transition-state theory on r²SCAN+rVV10 run on a single Al adatom at a B step (with a triangular microfacet) of Au(111) (remark: this method missed its lab check on barriers; the adatom is metastable, as it's lower once it enters or rearranges the surface; the prefactor is assumed, and may be tenfold off; only a scale, as the barrier is under 3 kT) finished: Γex per path for step descent at 25 °C = 1.8e+12 s⁻¹, Γex per path for step descent at 100 °C = 2e+12 s⁻¹, Γex per path for step descent at 250 °C = 2.4e+12 s⁻¹, Γex per path for step descent at 400 °C = 2.6e+12 s⁻¹
optB86b-vdW on r²SCAN geometries run on nickel disilicide in Fm3̄m, no. 225, Ti-on-Ni substitution (Ti(Ni)) (remark: not checked against measurements) finished: heat of solution of titanium (references: bulk Ti and bulk Ni) = 1.74 eV
TASK run on nitrogen vacancy with added hydrogen near the interface between Si₃N₄ and (001) silicon, 2.1 Å into the amorphous Si3N4 from interface 1 (remark: one site in one model; one charge is only metastable; includes a wider rearrangement of the stack; the defect moves or rebonds away from this site; the same calculation in HSE06 missed its lab check) finished: +1/0 trap level above the silicon valence band edge = -2.75 eV, 0/-1 trap level above the silicon valence band edge = 2.17 eV
rev-vdW-DF2 run on bare (101̄0) surface of GaN, ordered monolayer of the alcohol C4H10O (R-OH → RO* + H*, R = butyl, H* on a surface anion), 4.06 molecules per nm², 2 per cell (remark: this kind of calculation missed its lab check; such changes were mostly too negative) finished: WF shift vs. uncoated substrate (flat-band vacuum-level step) = -0.37 eV
r²SCAN molecular dynamics run on reconstructed amorphous SiO₂ with OH, recoil ejection of Si from the surface, kick along the outward normal to the Si atom and not to its ligands, which has 4 Si-O bonds to the surface or its ligands and lies 2.57 Å below the highest atom, 1.45 nm² cell at 0 K, one trajectory after a recoil of 29.8 eV, the departing fragment being the kicked atoms with any ligands that hung on them, less any that have broken away (remark: a learned potential made the glass) finished: magnetic moment within the departing fragment's atomic spheres at 54.65 fs = 0.30 μB, magnetic moment within the departing fragment's atomic spheres at 66.2 fs = 0.36 μB, magnetic moment within the departing fragment's atomic spheres at 78.05 fs = 0.27 μB, magnetic moment within the departing fragment's atomic spheres at 89.71 fs = 0.13 μB
r²SCAN run on antipolar orthorhombic (Pbca) Hf₀.₅Zr₀.₅O₂ doped with 3.12 cat.% Sr, charge-compensated by oxygen vacancies on 1.56% of the O sites, clamped to the polar phase's (111) plane at +3% biaxial strain, in its own lowest orientation, one quasi-random Zr16Hf15SrO63 cell (remark: not checked against measurements) finished: energy above the polar Pca2_1 film = 3.7 meV per formula unit
binary-encounter-Bethe (BEB) theory on G0W0 levels//ωB97X-D3(BJ) run on gaseous Si(O)HBr, name: bromohydridooxosilicon (remark: not checked against measurements) finished: total electron-impact ionization cross section at 100 eV = 8.51 Å², total electron-impact ionization cross section at 200 eV = 6.66 Å², total electron-impact ionization cross section at 500 eV = 3.86 Å², total electron-impact ionization cross section at 1000 eV = 2.33 Å²
r²SCAN+rVV10 run on amorphous TiO2, reaction Ti-O + H2S → Ti-SH + H-O of one molecule with one Ti-O bond, at one 1.88 Å bond picked for a low transition state, with the attacked Ti bonded to 6 O, and the leaving O to 3 Ti at angles of 94° and 131° to the bond (remark: barely checked against measurements; a learned potential made the glass; other bonds change too; probably about 0.2 eV too low, to judge by coupled cluster on molecules; the search is unsure in glasses with a metal; the attacked bond doesn't fully break; includes a lasting rearrangement of the glass; a higher saddle may lie on the way) finished: saddle-point energy (isolated molecule + pristine glass taken as zero) = 0.77 eV
rev-vdW-DF2 run on TaI₅ on C₂H₅-covered, Al-terminated Al₃Ta(110) (C₂H₅ coverage 5.0 nm⁻²), 1.4 nm² cell finished: Bader net charge Q_ads = -0.02 e, ΔWF on adsorption = 0.22 eV, highest harmonic vibrational frequency of the adsorbate = 209 1/cm
r²SCAN+rVV10//rev-vdW-DF2 run on reaction Rh(MeCp)(chd)* → Rh(MeCp)* + chd* on Rh(111) precovered with 7.6 CO per nm², 1.57 nm² cell, chd: 1,3-cyclohexadiene (remark: the same calculation in rev-vdW-DF2 missed its lab check on clean surfaces' barriers; the barrier may be too high, as the path starts above the reactants' lowest state; the slab's lower magnetic state isn't used) finished: activation barrier relative to the adsorbed reactant = 1.26 eV
r²SCAN run on a-In–Ga–Zn–O with cation ratio In:Ga:Zn = 1:3:2, O atom (bonded to 1 Ga and 2 Zn; 2.66 Å from the defect) at an O vacancy holding one H (charge +1; as H on metal; the missing O was bonded to 2 Ga and 2 Zn; nearest metals Zn at 1.7 Å, Ga at 1.9 Å, Ga at 2.3 Å, Zn at 2.4 Å and Ga at 3.4 Å) (remark: not checked against measurements; a learned potential made the glass; without the cell's charged background, about 0.2 eV higher per unit of positive charge; with the core hole its sign may differ) finished: initial-state contribution to the O 1s binding energy shift from the average over O atoms in the defect-free film = 0.10 eV, ΔEB(O 1s, initial state) with respect to the same site in the defect-free cell = -0.20 eV
DD-PBE0 on HSE06 geometries run on hafnon (hafnium orthosilicate), P–Si defect pair (P(Si)–Si(Hf)), charge 0, spin 1/2, about C1 symmetry, nucleus: P with 4 O at 1.50 to 1.57 Å, part of the defect, 3.39 Å from the atom with the most spin finished: Voronoi spin population of the atom = 0.002 electrons
LAK with a full core hole on r²SCAN geometries run on amorphous InGaO_x (In/Ga = 1/5), O atom (neighbours Ga at 1.80 Å (which has 4 O), Ga at 1.91 Å (6 O), Ga at 1.94 Å (6 O)), defect-free, quenched sample 2, 1 eV broadening, energy scale calibrated to ZnO's measured peak (remark: such values missed their lab check; a learned potential made the glass) finished: oxygen K-edge XAS onset (0.25 Mb cross-section threshold) = 532.73 eV, normalized first moment of the O K-edge XAS spectrum over 528–548 eV = 539.09 eV, O K-edge XANES peak energy (peak 1 of 2) = 534.6 eV, O K-edge photoabsorption peak location (no. 2 of 2) = 540.2 eV
r²SCAN+rVV10//rev-vdW-DF2 run on reaction MoBr4(g) + 3 SiH4(g) → MoSi2(s) + SiBr4(g) + 6 H2(g) (remark: this method missed its lab check, putting depositions too far uphill) finished: electronic contribution to the reaction energy = -3.75 eV, reaction free energy at 200 °C with each gas at 1 bar = -5.07 eV, reaction free energy at 300 °C with each gas at 1 bar = -5.31 eV, reaction free energy at 400 °C with each gas at 1 bar = -5.56 eV
rev-vdW-DF2 run on bare (110) surface of RuO₂, ordered monolayer of C6H6O (R-OH → RO* + H*, R = phenyl, H* on a surface anion), 3.4 molecules per nm², 2 per cell (remark: this kind of calculation missed its lab check; r2SCAN+rVV10's magnetism here may be an artefact; such changes were mostly too negative; without spin, though the layer may be magnetic) finished: work function shift relative to the uncoated surface = -0.85 eV
RPBE at r²SCAN's lattice run on β-Ga2O3 in C2/m, Be on Ga's site next to Ti on Ga's site, charge 0, at a 4-fold site of Ga and a 6-fold site of Ga, C1 symmetry finished: ⟨d(Be–O)⟩ over 2 O neighbors of the defect Be = 1.625 Å
PBE0-D3(BJ)//ωB97X-D3(BJ) run on gas-phase dissociative ionization e⁻ + CoCp(CO)(NCMe) → CoCp(NCMe) + CO⁺ + 2 e⁻, NCMe: acetonitrile (remark: not checked against measurements; the double hybrid and the other functionals disagree; a ground state's spin is unsure) finished: thermochemical onset at 0 K = 14.95 eV
r²SCAN ΔSCF on r²SCAN+rVV10 geometries run on bare Si0.5Ge0.5(100), with buckled dimers (p(2×2)), surface Si atom (bonded to 2 Si and Ge, and to C of the adsorbate; 0.7 Å below the adsorbate-free surface's top heavy atom) beside reacted Mo(CO)6 (split into C5MoO5 (on Ge and Si) and CO (on Si)), coverage 0.82 per nm² (remark: its lab check passed, but had no case like this; one random arrangement of the alloy; other products may be lower) finished: Si 2p3/2 binding energy (referenced to the vacuum level of the adsorbate-free surface, calibrated to one measured line) = 104.88 eV, Si 2p3/2 CLS relative to the substrate component = 0.67 eV, initial-state contribution to the Si 2p3/2 core-level shift relative to the substrate peak = 0.39 eV, core-hole screening contribution to the Si 2p3/2 BE shift relative to the substrate signal = 0.28 eV
r²SCAN+rVV10 run on TaCl5 adsorbed on bare hexagonal La2O3(0001), coverage 0.83 per nm², intact (remark: not checked against measurements) finished: adsorption energy (negative if bound) = -3.42 eV
HSE06+D3(BJ) run on S_O near the amorphous HfO₂/MoS₂ monolayer heterointerface, 5.5 Å into the amorphous HfO2 from interface 2, at a site bonded to 3 Hf (remark: one site in one model; not converged with the cell's size; its depth differs with its charge; this method missed its lab check) finished: CTL (+4/+2) referenced to the VBM of single-layer MoS₂ = 1.34 eV, (+4/+2) charge transition level relative to the monolayer MoS₂ CBM, measured downward = 0.78 eV, (+4/+2) charge transition level above the VBM of amorphous HfO₂ = 2.21 eV, (+4/+2) charge transition level below the CBM of amorphous HfO₂ = 3.35 eV, CTL (+2/0) referenced to the VBM of single-layer MoS₂ = 1.78 eV, (+2/0) charge transition level relative to the monolayer MoS₂ CBM, measured downward = 0.34 eV
DD-PBE0 on HSE06 geometries run on wurtzite aluminum nitride in P6₃mc, no. 186, Mo-on-Al substitution (Mo(Al)), charge +1, spin 1, about C3v symmetry, nucleus: Al with 4 N at 1.87 to 1.91 Å, 3.18 Å from the atom with the most spin, mean of 6 alike finished: ²⁷Al quadrupolar coupling constant = 3.66 MHz, Voronoi spin population of the atom = 0.009 electrons
G0W0@ωB97X-D3(BJ)//ωB97X-D3(BJ) run on gaseous SOCl, name: chlorooxosulfur (remark: not checked against measurements) finished: binding energy of the occupied level numbered 7 from the HOMO, degenerate sets counted once = 14.6 eV, binding energy of the occupied level numbered 8 from the HOMO, degenerate sets counted once = 15.5 eV, binding energy of the occupied level numbered 9 from the HOMO, degenerate sets counted once = 15.9 eV, binding energy of the occupied level numbered 10 from the HOMO, degenerate sets counted once = 16.2 eV, binding energy of the occupied level numbered 11 from the HOMO, degenerate sets counted once = 16.6 eV, binding energy of the occupied level numbered 12 from the HOMO, degenerate sets counted once = 20.9 eV
DD-PBE0 on HSE06 geometries run on diamond-cubic Ge in Fd-3m, W on Ge's site, at the measured lattice, charge -1, spin 1/2, about D2d symmetry, nucleus: Ge with 4 Ge at 2.45 Å, 6.18 Å from the atom with the most spin, mean of 8 alike (remark: the isotropic part lacks core polarization) finished: ⁷³Ge Fermi contact hyperfine interaction = 0.26 MHz, ⁷³Ge anisotropic hf coupling A_aniso (A∥ = A_iso + 2A_aniso) = 0.05 MHz
r²SCAN+rVV10 run on SiH₂Cl₂ adsorbed at bare 4H-SiC (112̄0), coverage 0.93 per nm², intact (remark: at best metastable, as a reacted form is lower in r2SCAN+rVV10) finished: substrate deformation energy E_def,sub = 0.04 eV, energy cost of distorting the adsorbate from its free geometry to its adsorbed geometry = 0.05 eV, interaction energy between the deformed adsorbate and the deformed surface = -0.84 eV, non-local dispersion part of the adsorption energy = -0.32 eV, ΔZPE of adsorption = 0.01 eV, highest harmonic wavenumber of the adsorbate = 2308 1/cm
optB88-vdW//rev-vdW-DF2 run on atomic H on Al(CH₃)-precovered (4.0 nm⁻²) Al/Rh-terminated RhAl(110), 1.01 nm² cell (remark: the same calculation in rev-vdW-DF2 missed its lab check on clean surfaces) finished: formation energy relative to H₂(g) = -0.32 eV, shift in adsorption energy vs. the clean surface (positive if weaker) = 0.11 eV
r²SCAN run on zinc-blende indium(III) phosphide in F4̄3m, no. 216, Be–N defect pair (Be(In)–N(P)), charge +2, Cs symmetry, atom: the defect's Be, with 1 N and 2 P as neighbours finished: largest wavenumber from the one-atom partial Hessian (rest of the lattice frozen) = 825 1/cm, second-highest vibrational wavenumber from the single-atom partial Hessian (all other atoms frozen) = 520 1/cm, ν̃_E (softest axis, all other atoms fixed) = 340 1/cm
RPBE//r²SCAN+rVV10 run on FeCl₂(101̄4) slab, reaction Fe(en)* + 2 Cl* → Fe vacancy + FeCl2(en)(g) (en = ethylenediamine) at a top Fe atom (originally bonded to 5 Cl), 1.50 nm² cell (remark: not checked against measurements; includes a rearrangement of the surface; its electronic state is in doubt; the vacancy's form may be peculiar to r2SCAN+rVV10) finished: ΔE_des of the etch product = -0.52 eV
ωB97X-D3(BJ) run on the transition state of the gas-phase protolysis Al(C2H5)3 + CH3SH → Al(C2H5)2(CH3S) + C2H6, singlet path finished: incipient H–C bond distance = 1.57 Å, Mayer bond index for the forming H-C bond = 0.23
rev-vdW-DF2 run on PH₃ adsorbed on TiN(111) terminated by a complete F layer on the sites of the next N layer, coverage 1.08 per nm², intact (remark: not checked against measurements; an idealized termination) finished: adsorption energy (negative if bound) = -0.15 eV
HSE06-D3(BJ)//r²SCAN+rVV10 run on amorphous Si₃N₄ functionalized with NH₂ (4.3/nm²) and NH (4.3/nm²), etch step (*N)2SiF2 + HCl(g) → (*N)SiClF2 + *NH (HCl breaking the Si-N back bond; once the site has reacted with 1 HF), at the Si that starts bonded to F at 1.59, F at 1.61, N at 1.73 and N at 1.75 Å, whose 1.73 Å bond breaks, 1.16 nm² cell (remark: not checked against measurements; a proton is already shared or passed in the adsorbed state; one patch of a glass that a learned potential made; one site of one small amorphous model; the surface is metastable, as it has a lower form) finished: E_ads of the reactant (negative if bound) = -0.96 eV
collision-limit rate theory on ωB97M-V//ωB97X-D3(BJ) run on YCl₃ + SiH₂Cl₂ → Y(SiHCl₂)Cl₂ + HCl (silylation, gas phase) (remark: not checked against measurements; no saddle was found, and the real rate may be far lower; a species has a lower isomer; an atom bridges the metal and another atom in the product) finished: log10 k∞ at 100 °C (upper limit, k∞ in cm³ molecule⁻¹ s⁻¹) = -31.4, log10 k∞ at 200 °C (upper limit, k∞ in cm³ molecule⁻¹ s⁻¹) = -26.8, log10 k∞ at 300 °C (upper limit, k∞ in cm³ molecule⁻¹ s⁻¹) = -23.8, log10 k∞ at 400 °C (upper limit, k∞ in cm³ molecule⁻¹ s⁻¹) = -21.7
PBEsol run on monoclinic (P21/c) ZrO2 with N on 1.56% of the anion sites and Cl on 1.56% of the anion sites, stress-free, Zr32O62NCl cell (remark: not checked against measurements) finished: computed energy band gap (counting any defect levels) = 3.5 eV